DFT results

PBE0@PBE run on RbO4Cl (P42/nmc), on the lattice of CsO4Cl finished: calculated E_g = 8.05 eV
HSE06 hybrid DFT run on In2Ge2O7 (Fd-3m), -0.75% biaxial strain in the (111) plane finished: calculated E_g = 3.24 eV; vs measured: unstrained In2Ge2O7 (C2/m): band gap 4.43 eV
r2SCAN50 run on stannite-type Cu2HgSiTe4, +1% uniaxial strain along [100] finished: calculated E_g = 2.94 eV
HSEsol run on F4Gd3S2 (I4/mmm), +3% uniaxial strain along [001] finished: calculated E_g = 0.00 eV
HSE06 hybrid DFT run on Mo2V5 (I4/mmm) finished: calculated E_g = 0.00 eV
r2SCAN meta-GGA run on UCuAs2 (P4/nmm), +0.5% biaxial strain in the (001) plane finished: calculated E_g = 0.00 eV
GW (G0W0@r2SCAN) run on AlGaMgSSe2Te (P1) finished: calculated E_g = 3.34 eV
HSE12 run on AlAs4B3 (R3m), +3% uniaxial strain along [1-100] finished: calculated E_g = 0.88 eV
DFT-LDA run on Mo3ReSn4W4 (Amm2), +1.5% biaxial strain in the (100) plane, other dimensions held finished: calculated E_g = 0.00 eV
B3PW91 run on CaN6 (Fddd) finished: calculated E_g = 5.12 eV
GAM run on Ge4TaZr5 (P4/m), +1% biaxial strain in the (001) plane finished: calculated E_g = 0.00 eV
HSE06 hybrid DFT run on Cd5S4Se (I4/m), +1% uniaxial strain along [001] finished: calculated E_g = 0.96 eV